Computed values

With DFT-PBEsol, we obtain for orthorhombic MnPtSr (Imma) (remark: not the ground state) a calculated VBM–CBM gap of 0.00 eV.
With MACE-MPA-0 (machine-learned potential), we obtain for orthorhombic AuIn$_4$ (Ccce) (shear strain of +3% between the [001] and [010] directions) a strain energy of 0.179 meV atom⁻¹ and a τ of 0.073 GPa.